Calculated properties

| Formula | Case | Functional | Remark | Initial-state O 1s binding energy relative to the average for oxygen in the defect-free film [eV] | Initial-state O 1s core-level binding energy shift relative to the same atom in the defect-free structure [eV] |
|---|---|---|---|---|---|
| InGaZnO$_{4}$ (amorphous) | O atom (bonded to 1 In and 2 Ga; 3.46 Å from the defect) at an O vacancy holding one H (charge -1; as H on metal; the missing O was bonded to 2 In and 1 Ga; nearest metals Ga at 2.1 Å, Ga at 2.3 Å, In at 2.6 Å, In at 2.8 Å and In at 3.5 Å) | r2SCAN meta-GGA | not checked against measurements; a learned potential made the glass; it may ionize in a larger cell; metals trap two of the electrons, and in HSE06 such forms are almost never as stable as charge +1; without the cell's charged background, about 0.2 eV higher per unit of positive charge; with the core hole its sign may differ | -0.10 | 0.10 |